crystal, space group, system, functional, result
CoNi3Si8, Cmmm, "Ag-on-Ni substitution (Ag(Ni)) (site 1 of 2), 1 in every 6 substituted", PET-OMat-S (machine-learned potential), ΔE_sub 3.16 eV
MgZnO2, C2, "Ga substituting for Zn (site 3 of 3), 1 in 9", PET-OMAD-S (machine-learned potential), ΔE_sub -0.19 eV
4H-stannic sulfide, -, "neutral S-site vacancy (V(S)) (site 2 of 2), supercell size: 24 atoms, chemical potential limit: S-rich", optB88-vdW, formation energy 1.39 eV
ordered Ge1.5Si1.5N4, R3, "neutral Ge-site vacancy (V(Ge)), supercell of 28 atoms", DFT (LDA), mean radial shift ⟨Δr⟩ of the defect's first neighbours (negative if inward) -0.016 Å; largest displacement of a host atom 0.140 Å
Ag2GeS3, Cmc21, "(100) surface, 17.5 Å film", DFT-PBEsol, mean distance to the closest neighbouring atom 2.295 Å; film thickness t from the outermost nuclear positions 15.49 Å; minimum nearest-neighbour distance 2.176 Å
LuScTi2O7, C2, "V substituting for Ti, 16.7% V", PBE+U, M_tot per cell 1 Bohr magnetons; maximum site-projected spin moment 0.906 Bohr magnetons
In2BAs3, Imm2, "(100)-oriented surface, film thickness 7.8 Å", RPBE, ionization potential 4.65 eV
In5AlN6, P2/m, -, DFT-r2SCAN, volume 12.0 A^3/atom
Ga4AsSb3, Cm, -, DFT-PBEsol, volume 27.0 A^3/atom
Ta6GaGe, Pm-3, -, DFT-PBE, density of states N(E) averaged over approximately EF ± 0.4 eV 1.072 states/eV per atom; alloy formation enthalpy from the Pm-3n parent compounds Ta3Ge and Ta3Ga 1.627 meV atom⁻¹
Ga3AsSb2, Imm2, "(100)-oriented surface, film thickness 6.4 Å", DFT (LDA), workfunction 4.86 eV
Zr4CN3, Pm-3m, -, PET-OMAD-S (machine-learned potential), formation energy -1.75 eV atom⁻¹